Compound, Space group, Theory, Remark, Energy change from FM to the most stable non-FM ordering [meV per magnetic atom]
monoclinic VCrMnSe3, #9, DFT-r2SCAN, -, -104
tetragonal CoF3, #87, r2SCAN+U, -, -164
Rb2CrTiCl6, C2/m, r2SCAN+U+rVV10, the magnetic order is undecided, -111
orthorhombic NiRb3O3, #38, DFT-r2SCAN, -, -7
orthorhombic CoNiOF3, #31, r2SCAN+U, -, -142
tetragonal RuOCl2F, #136, r2SCAN+rVV10, -, -213
cubic AlNi4Mn3, #229, DFT-r2SCAN, -, 64
monoclinic FeF2, #12, r2SCAN+U+rVV10, -, -22